Compound  Space group  Case  Method  Largest on-site spin moment [μB]
OsHCl6  C2/m  at 2 GPa  SCAN  1.828